{"compound": "GeS2", "space_group": "Ibam", "experimental value": "GeS2 (phase not stated): band gap 3.4 eV", "method": "HSE06 hybrid DFT", "computed Eg^dir [eV]": 3.13, "computed band gap including spin-orbit coupling [eV]": 3.03}
{"compound": "Na3Sr3Bi2P", "space_group": "P-62m", "method": "r²SCAN+rVV10", "computed Eg^dir [eV]": 1.12, "computed band gap including spin-orbit coupling [eV]": 0.84}